DFT results

We ran DFT (PBEsol) on a neutral Si-on-Ti antisite defect in TiSi (titanium monosilicide) in Cmmm, no. 65 (periodic cell with 32 atoms) and found that its mean radial shift ⟨Δr⟩ of the defect's first neighbours (negative if inward) is -0.023 Å and its largest displacement of a host atom is 0.206 Å.